Calculated properties

Q: What does transition-state theory on ωB97M-V//r2SCAN+rVV10 give for the reaction O-H* + HfCp(NMe2)3 → O-Hf(C5H5)(NMe2)2* + HNMe2 (HfCp(NMe2)3 = (cyclopentadienyl)tris(dimethylamido)hafnium) at a full inhibitor layer of 1-hexyne (bound by BuCCH + OH* → C6H9* + H2O; 5.0 per nm²) on a-HfO2 (6.7 OH/nm²) (surface cell area 1.19 nm², p = 10 Pa) (remark: not checked against measurements; from a constrained structure, not a true saddle; one patch of a glass that a learned potential made; with estimated vibrations)?
A: The Arrhenius activation energy of the reaction from the adsorbed state (250 °C) is 7.64 eV, the log10 of the rate constant of the reaction from the adsorbed state in s⁻¹ (250 °C) is -65.5 and the log10 of the reaction probability per collision (250 °C) is -76.5.

Q: What does transition-state theory on HSE06-D3(BJ)//r2SCAN+rVV10 give for the reaction O-H* + LaCp3 → O-La(C5H5)2* + CpH (LaCp3 = tris(cyclopentadienyl)lanthanum) at a full inhibitor layer of (dimethylamino)trimethylsilane (bound by SiMe3(NMe2) + H* → SiC3H9* + C2H7N; 2.8 per nm²), less one molecule per cell, on a-SiO2 (4.1 OH/nm²) (surface cell area 1.45 nm², p = 10 Pa) (remark: not checked against measurements; one patch of a glass that a learned potential made; the slab has a lower form; with estimated vibrations)?
A: The Arrhenius activation energy of the reaction from the adsorbed state (250 °C) is 0.70 eV, the log10 of the rate constant of the reaction from the adsorbed state in s⁻¹ (250 °C) is 4.7, the log10 of the reverse rate constant in s⁻¹ (250 °C) is 7.9 and the log10 of the reaction probability per collision (250 °C) is -3.9.